Task: estimate the HSE06 ΔSCF on r2SCAN geometries result for Cr substituting for Zr (Cr_{Zr}) in monoclinic ZrO₂ [P2₁/c, monoclinic] (charge +2, atom: O with 1 Cr at 1.74 Å and 3 Zr at 2.39 to 2.86 Å, 1.7 Å from the defect) (remark: such values missed their lab check; metastable, as the same atoms form a lower defect; the ground state's spin is unsure).
Answer: ΔE_B(O 1s) relative to the same site in the perfect lattice 0.89 eV and O 1s core-level binding energy shift relative to the average over O sites in the perfect crystal 1.14 eV